compound; symmetry; system; method; electron effective mass [m_e]
CaAl2ZrO6; R32; on the lattice of CaAl2TiO6; DFT (PBE); 1.34
TiZrBa₂O₆; Fm3̄m; -1.5% uniaxial strain along [110]; AM05; 0.56